Calculated properties

r²SCAN+rVV10 run on clean AlSb (110), neutral C atom on Sb's site, 1.61 nm² cell (remark: this method missed its lab check) finished: energy change on moving the atom from the sixth layer to the top layer = 0.06 eV, segregation energy, 6th atomic layer → 2nd atomic layer (negative = favourable) = -0.37 eV, E(layer 3) − E(layer 6) = 0.07 eV, energy of the atom in the fourth layer relative to the sixth layer = -0.07 eV
r²SCAN+rVV10 run on clean AlSb (110), neutral As atom on Sb's site, 1.61 nm² cell (remark: this method missed its lab check) finished: energy change on moving the atom from the sixth layer to the top layer = 0.11 eV, segregation energy, 6th atomic layer → 2nd atomic layer (negative = favourable) = -0.04 eV, E(layer 3) − E(layer 6) = 0.05 eV, energy of the atom in the fourth layer relative to the sixth layer = 0.00 eV
r²SCAN+rVV10 run on clean InP(110), neutral Te atom on P's site, 1.47 nm² cell (remark: this method missed its lab check; may include the trapping of the dopant's carrier) finished: energy change on moving the atom from the sixth layer to the top layer = -1.38 eV, segregation energy, 6th atomic layer → 2nd atomic layer (negative = favourable) = -0.57 eV, E(layer 3) − E(layer 6) = -0.44 eV, energy of the atom in the fourth layer relative to the sixth layer = -0.21 eV